First-principles data

Crystal, Space group, Case, Functional, Theoretical smallest direct gap [eV]
InAlPAs, R3m, "(11-20) surface, 4.1 Å film", PBEsol, 1.960